Computed values

compound & symmetry & functional & remark & enthalpy of formation [eV/atom] \\
\hline
CuYP & No. 189 & HSE06 & doubtful: it includes the strain energy of another functional's geometry & -0.91 \\
MgH4O2Br2 & No. 12 & PBEsol & - & -1.33 \\